First-principles data

PBEsol run on rhombohedral Mn2CuBe7Al2 [No. 166] finished: shear modulus of elasticity = 126 GPa, Young's modulus E = 292 GPa